Calculated properties

Q: What does rigid-ion Morse (force field) give for Si₃GeO₈ (space group Pmmm) (remark: without LO-TO splitting)?
A: The highest Γ-point phonon frequency is 1023 cm⁻¹.